| formula | symmetry | method | result |
|---|---|---|---|
| KPbInBr6 | P-31c | r2SCAN+rVV10 shifted to the HSE06 gap | direct-transition absorption onset at α = 1 × 10⁴ cm⁻¹ 3.82 eV; calculated offset of the absorption onset above the band gap 0.13 eV; direct-transition absorption onset at α = 10 × 10⁴ cm⁻¹ 3.90 eV; coefficient of direct absorption for 589 nm light 0.00 per μm; ideal solar conversion efficiency of a 0.5 micron thick PV cell without phonon-assisted absorption 0.2 % |
| SrAu | P21/m | DFT-r2SCAN | unscreened free-electron (Drude) plasma energy 2.92 eV; lowest principal unscreened plasma frequency 2.34 eV; energy of the lowest plasmon mode 7.54 eV; −ε′/ε″ (633 nm) 0.88; α_s (opaque sample) 41 %; luminous transmittance of a 10 nm thick film 58 % |
| MnAl2 | C2/c | DFT-r2SCAN | elastic modulus c11 220 GPa; elastic modulus c12 41.1 GPa; elastic modulus c13 39.1 GPa; elastic modulus c22 201 GPa; elastic modulus c23 25.2 GPa; elastic modulus c33 239 GPa |
| Na2BaH4 | Cmcm | r2SCAN+rVV10 | Ba 5p orbital occupancy per atom 6.0; mean energy of the filled barium 5p states measured from the valence band edge -11.64 eV; H 1s orbital occupancy per atom 1.6; mean energy of the filled hydrogen 1s states measured from the valence band edge -0.83 eV |
| Cs4AuBrF2 | I4/mmm | r2SCAN+rVV10 | NN Cs–F separation 2.86 Å; NN Cs–Au separation 3.66 Å; NN Cs–Br separation 3.66 Å |
| CsNaCdSe2 | I-4m2 | r2SCAN+rVV10 | energy above the convex hull 0.0 meV atom⁻¹; atomisation energy per atom 2.89 eV atom⁻¹; density 4.72 g cm⁻³ |
| Sc2TiB6 | P6/mmm | DFT-r2SCAN | average QTAIM charge of Sc 1.59 e; average QTAIM charge of Ti 1.53 e; average QTAIM charge of B -0.78 e |
| CuZn2GeSe4 | I-42m | DFT-r2SCAN | formation energy per atom -0.47 eV atom⁻¹ |
| Zr4InAlC2 | P-6m2 | DFT-r2SCAN | Al 3p orbital occupancy per atom 2.2; mean energy of the filled aluminum 3p states measured from the Fermi level -1.84 eV; C 2p orbital occupancy per atom 3.3; mean energy of the filled carbon 2p states measured from the Fermi level -3.11 eV |
| Y6RhIn2 | P-62m | DFT-r2SCAN | net magnetization 0.12 T; spin polarisation P(E_F) 47 % |
| BaYb(CN2)Cl2 | Cm | r2SCAN shifted to the HSE06 gap | static refractive index n(0) 1.85; electronic contribution to the dielectric constant 3.43; real refractive index (589 nm) 1.92; long-wavelength refractive-index anisotropy 0.210; birefringence value (Δn) at λ = 589 nm 0.224; V_d 12 |
| Cs2RbGaO3 | C2/m | DFT-r2SCAN | effective mass of electrons 0.38 m_0 |
| Ti2CuGa3 | Fmmm | DFT-r2SCAN | unscreened free-electron (Drude) plasma energy 2.45 eV; lowest principal unscreened plasma frequency 1.76 eV; energy of the lowest plasmon mode 15.47 eV; α_s (opaque sample) 49 %; luminous transmittance of a 10 nm thick film 31 %; bandwidth of hyperbolic dispersion 0.00 eV |
| BaCuO2 | Cmcm | DFT-r2SCAN | average QTAIM charge of Ba 1.53 e; average QTAIM charge of Cu 1.00 e; average QTAIM charge of O -1.26 e |
| Cs2RbSrF5 | Immm | r2SCAN shifted to the HSE06 gap | a-axis refractive index at 589 nm 1.47; n (E ∥ b, λ = 589 nm) 1.46; refractive index n in the crystallographic c direction at λ = 589 nm 1.47 |
| NaMg4(AsO4)3 | I-42d | DFT-r2SCAN | effective mass of electrons in the (001) plane 0.42 m_0; electron m* (∥ c) 0.49 m_0 |
| Pd13Ga2 | P-1 | DFT-r2SCAN | electronic density of states at the Fermi level N(E_F) 1.12 per eV per atom |
| Ca2C2H | C2/c | DFT-r2SCAN | bulk resistivity times mean free path along the axis where the product is largest 50.7 ×10⁻¹⁶ Ω m² |
| Pb4ZrSb3O13 | R3m | DFT-r2SCAN | mean imaginary part of the interband dielectric function from 800 to 2500 nm 0.20 |
| C16H16N4O6S2 | P-1 | r2SCAN+rVV10 shifted to the HSE06 gap | n (λ = 589 nm, E at 48° to b) 1.68; n (λ = 589 nm, E at 42° to b) 1.90; refractive index at 589 nm for light polarized at 30° to a 1.93 |
| Y5Ni2In4 | Pbam | DFT-r2SCAN | yttrium 4d density of states at the Fermi energy per eV per yttrium atom 0.77; nickel 3d density of states at the Fermi energy per eV per nickel atom 0.28; indium 5s density of states at the Fermi energy per eV per indium atom 0.028; indium 5p density of states at the Fermi energy per eV per indium atom 0.36 |
| ZrFe6Sn6 | P6/mmm | DFT-r2SCAN | elastic modulus c11 219 GPa; elastic modulus c12 71.5 GPa; elastic modulus c13 52.3 GPa; elastic modulus c33 239 GPa; elastic modulus c44 51.3 GPa |
| FeGaAl | Pmmm | DFT-r2SCAN | K_0 111 GPa |
| RbCeRhS3 | P21/m | r2SCAN+rVV10 | average QTAIM charge of Rb 0.82 e; average QTAIM charge of Ce 1.89 e; average QTAIM charge of Rh 0.21 e; average QTAIM charge of S -0.97 e |